First-principles data

HgC4N2H4Br2 in Imma by r2SCAN+rVV10 → b-axis hole mass m_h,b 0.39 m_e, effective hole mass parallel to a 1.8 m_e
In2CrTeO8 in Cmmm by r²SCAN → stiffness coefficient c44 50.3 GPa, stiffness coefficient c55 129 GPa, stiffness coefficient c66 31.8 GPa
Li3CrO4 (lithium chromate(V)) in Pc by r2SCAN+U → ΔH_f -2.2 eV/atom
Ba3Y2O5Cl2 in I4/mmm by HSE06 → calculated band gap 5.2 eV
C12H7CuF5N in P-1 by r2SCAN+rVV10 → ΔH_f -0.3 eV/atom
Ca2NiCoO6 in I4/m by HSE06 → calculated band gap 0.0 eV
Ni2ZnGe2 in P-3m1 by r²SCAN → density of electronic states at ε_F 0.23 per eV per atom
YMnInSe3 in P21/m by r2SCAN+rVV10 → nearest-neighbour bond length d(Mn–Se) 2.50 Å, nearest-neighbour bond length d(Y–Se) 2.80 Å, nearest-neighbour bond length d(In–Se) 3.11 Å
Ti2NiB2 in Cmmm by r²SCAN → stiffness coefficient c44 146 GPa, stiffness coefficient c55 217 GPa, stiffness coefficient c66 119 GPa
ScRu2Si in Cmcm by r²SCAN → free-carrier plasma frequency 4.22 eV, RMS Fermi velocity 4.74 ×10⁵ m/s, bulk resistivity × electron mean free path 13.8 ×10⁻¹⁶ Ω m², minimum unscreened plasma frequency 2.34 eV, maximum plasma energy ħω_p 6.38 eV, resistivity–mean free path product along the best axis 6.62 ×10⁻¹⁶ Ω m²
C16H8F4I2N4 in P-1 by r2SCAN+rVV10 → pressure derivative of the band gap -138 meV/GPa, calculated volumetric deformation potential of the energy gap 1.65 eV, calculated hydrostatic deformation potential of the lowest direct gap (dE/d ln V) 1.64 eV, K 12.0 GPa
Sc6CoZn5 in Cmmm by r²SCAN → magnetic moment 0.0 Bohr magnetons per atom
ScPtB4 in Pbam by r²SCAN → ΔH_f -0.5 eV/atom
Y3Mg4Pt4 in Immm by r²SCAN → cell volume per atom 21 Å^3/atom
MnCuZnGa in Pmmm by r2SCAN + spin-orbit coupling → magnetocrystalline anisotropy coefficient 0.54 MJ/m³, magnetocrystalline anisotropy energy 0.18 meV per magnetic atom
TiFePt14 in P4/mmm by r²SCAN → ΔH_f -0.3 eV/atom
Cs2RbBi2Cl9 in P321 by r2SCAN+rVV10 → 5p-projected electron count per Cs site in the occupied bands 6.0, band center ε_5p − E_VBM of occupied Cs states -6.78 eV, 4p-projected electron count per Rb site in the occupied bands 6.0, band center ε_4p − E_VBM of occupied Rb states -9.68 eV, 6s-projected electron count per Bi site in the occupied bands 2.0, band center ε_6s − E_VBM of occupied Bi states -9.06 eV
Ca2PtSi2 in C2/m by r²SCAN → ⟨ε_2^inter⟩ (800–2500 nm) 18
C11H11N9O3 in P-1 by r2SCAN+rVV10 → 2p-projected electron count per N site in the occupied bands 3.5, band center ε_2p − E_VBM of occupied N states -4.74 eV
La2RhAuGa in P21/m by r²SCAN → R at λ = 450 nm 48 %, R at λ = 550 nm 50 %, R at λ = 633 nm 52 %, R at λ = 650 nm 52 %
Sc4ZrAl5 in P4/mmm by r²SCAN → electric field gradient (EFG) V_zz at zirconium nuclei 1.78 ×10²¹ V/m², asymmetry parameter of the electric field gradient at Zr 0.00, magnitude of the Zr quadrupole coupling constant 7.57 MHz, highest Zr NQR frequency 2.27 MHz
CuTi4N3 in P63/mmc by r²SCAN → real part of the dielectric function at 633 nm -8.1, optical dielectric constant (imaginary part, 633 nm) 27
La2Cr2C3 in C2/m by r²SCAN → magnitude of the Cr quadrupole coupling constant 16.4 MHz, highest Cr NQR frequency 8.95 MHz
CaY2As2 in P4/mbm by r²SCAN → opaque-surface solar absorptance α_sol 61 %, luminous transmittance T_lum for a 10 nm thin film 38 %, hyperbolic window width 0.00 eV, ⟨ε_2^inter⟩ (800–2500 nm) 15